Computed values

[LAK on r2SCAN geometries] amorphous InGaZnO4 of low density (5.53 g/cm³), Ga atom (bonded to 4 O at 1.82 to 1.87 Å) (the 3rd highest in coupling of 3 such), defect-free, quenched sample 1 (remark: such values missed their lab check; a learned potential made the glass): gallium-71 quadrupolar coupling C_Q = 12.7 MHz
[r2SCAN ΔSCF on r2SCAN+rVV10 geometries] OH-terminated amorphous SiO₂ (4.1 OH nm⁻²), Hf atom (bonded to 4 N, and to O of the surface) of intact adsorbed Hf(NEtMe)4, coverage 0.69 × 10¹⁴ cm⁻² (remark: not checked against measurements; one small patch, and a learned potential made the glass; the surface is metastable, as it has a lower form; at best metastable, as a reacted form is lower; less sure for a transition metal in a compound): ΔE_B(Hf 4f7/2) relative to Hf with 4 N nearest neighbors in gas-phase Hf(NEtMe)4 = 0.67 eV, initial-state part of the Hf 4f7/2 shift (relative to Hf bonded to 4 N in gaseous Hf(NEtMe)4) = 1.25 eV, final-state (screening) part of the Hf 4f7/2 shift (relative to Hf bonded to 4 N in gaseous Hf(NEtMe)4) = -0.58 eV